Simulation summary

## Li2AgGe in #166, under 6 GPa
GGA-PBE results
density of states within about 0.4 eV of the Fermi level: 0.180 states/eV per atom

## Co3Ir2Si10 in #166, -2.4% biaxial strain in (010), no Poisson relaxation
GGA-PBEsol results
density of states within about 0.4 eV of the Fermi level: 0.308 states/eV per atom
energy relative to the unstrained cell: 22.12 meV/atom
mean in-plane stress, positive in tension: -11.66 GPa